Calculated properties

Q: What does r2SCAN+rVV10 give for NaAg₂Br₄ (sodium silver bromide) (Imma)?
A: The L* (CIELAB colour) is 28, the a* is -5, the CIE b* is -9 and the CIELAB chroma C* is 10.

Task: estimate the r2SCAN result for SrCo₂Si (strontium cobalt silicide) (R3̄m).
Answer: L* (CIELAB colour) 75, a* 2, CIE b* 3 and CIELAB chroma C* 3

Task: estimate the r2SCAN result for Ni₂Ge (nickel germanide) (P1̄).
Answer: L* (CIELAB colour) 77, a* 2, CIE b* 7 and CIELAB chroma C* 7

Q: What does r2SCAN give for the Zr-Ta-Mo compound ZrTa₂Mo (Immm)?
A: The L* (CIELAB colour) is 77, the a* is 4, the CIE b* is 2 and the CIELAB chroma C* is 4.